DFT results

With r2SCAN meta-GGA, we obtain for Au2CdGeS4 (space group #121) an energy of formation of -0.26 eV per atom. With MS-B86bl, we obtain for Lu2IrCrO8 (space group #65) (remark: doubtful: it includes the strain energy of another functional's geometry) an energy of formation of -1.91 eV per atom.